Calculated properties

chlorinated α-Al2O3(0001), with 5.1 terminal Cl and 5.1 bridging OH per nm², reaction O-H* + SiH(NMe2)3 → O-SiH(NMe2)2* + HNMe2 (first ligand exchange), 1.37 nm² cell | rev-vdW-DF2//r2SCAN+rVV10 (remark: r2SCAN+rVV10 missed its lab check on barriers) | transition-state energy relative to an intermediate: 2.92 eV | ΔETS with reactants at infinite separation as reference: 1.06 eV | reverse reaction barrier measured from an intermediate: 2.27 eV
β-Si3N4(0001) with NH2 at 6.0 × 10¹⁴ cm⁻² and NH at 6.0 × 10¹⁴ cm⁻², reaction N-H* + SiBr4 → N-SiBr3* + HBr (first ligand exchange), lateral cell size 1.50 nm² | HSE06-D3(BJ)//r2SCAN+rVV10 with a ωB97M-V cluster correction (remark: r2SCAN+rVV10 missed its lab check on barriers) | E(TS) − E(adsorbed reactants): 0.31 eV | saddle-point energy relative to the reactant asymptote: -0.24 eV | reverse activation energy from an intermediate: 0.36 eV
amorphous SiO2 with 4.1 OH per nm², etch step (*O)3SiF + HF(g) + HF(g) → (*O)2SiF2 + *OH + HF(g) (HF breaking the Si-O back bond, with a second HF as the proton's relay), at a site where one Si atom starts bonded to F at 1.59, O at 1.60, O at 1.62, O at 1.63 Å, 1.45 nm² cell | HSE06-D3(BJ)//r2SCAN+rVV10 (remark: r2SCAN+rVV10 missed its lab check on barriers; a higher saddle may lie on the way; one patch of a glass that a learned potential made; one site of one small amorphous model; the reference surface relaxed to a lower form; the surface is metastable, as it has a lower form) | forward activation barrier starting from the adsorbed reactant: 1.21 eV | saddle-point energy relative to the separated reactants: 0.06 eV | Ea,rev (from the adsorbed products): 1.49 eV
bare monoclinic HfO2(-111), reaction GaMe3 → GaMe2* + Me* (dissociative adsorption), 1.31 nm² cell | HSE06-D3(BJ)//r2SCAN+rVV10 (remark: r2SCAN+rVV10 missed its lab check on barriers; the saddle may be that of another motion) | E(TS) − E(adsorbed reactants): 0.37 eV | saddle-point energy relative to the reactant asymptote: -1.30 eV | reverse barrier height: 0.09 eV